First-principles data

crystal; system; functional; Sn–O(ligand) Wiberg bond index; tin–hydroxo Wiberg bond order (WBO); Sn–Ow Wiberg bond index (min); highest Wiberg bond index (WBI) between Sn and a coordinated water molecule
[Sn(H₃SiO₄)(OH)(H₂O)₂] (solvent: water); "seesaw, singlet, ligand bound by 1 O, protonated at O ×3; ligand, in any protonation state: silicate"; ωB97M-V/SMD//B3LYP-D4 with no outer waters; 0.54; 0.57; 0.20; 0.21